At the RPBE//r²SCAN+rVV10 level, the reaction Hf(NH2)3* + F* → Hf vacancy + HfF(NH2)3(g) at a top Hf atom (originally bonded to already come out onto the surface, 6.3 Å from its site, and has 6 F) on HfO2(-111) (monoclinic, fluorinated surface, 18.3 F/nm²) (restructured surface, 1.31 nm² supercell) (remark: not checked against measurements; the surface has many rebuilt forms, and lower ones may exist; the surface is metastable, as it has a lower form) shows an energy cost of releasing the etch product from the surface into the gas phase of 0.90 eV.

According to G0W0 from r²SCAN + r²SCAN relaxation energies, interstitial Mo in zinc-blende GaP (F-43m) (remark: a lower state may be missing; less sure for a partly filled d or f shell; not converged with the cell's size; not checked against measurements) has a (+/0) charge transition level above the VBM of 1.07 eV.

At the HSE06 level, an O vacancy near the interface of amorphous HfO2 on amorphous InGaZn4O7 (2.7 Å into the amorphous InGaZn4O7 from interface 1) (remark: one site in one model; shallow levels aren't counted; includes a wider rearrangement of the stack; a lower structure may be missing) shows a stable charge state across the a-InGaZn4O7 band gap of 2 e.

According to RPBE//r²SCAN+rVV10, a full inhibitor layer of imidazole (bound by imidazole → C3H3N2* + ½ H2) on bare W(110) slab (1.48 nm² slab cell, inhibitor loading 6.1 molecules/nm²) (remark: r2SCAN+rVV10 missed its lab check on layers' densities and losses) has a mean ΔE_r per molecule of -0.30 eV and a reaction energy of putting back the most weakly held molecule of 0.66 eV.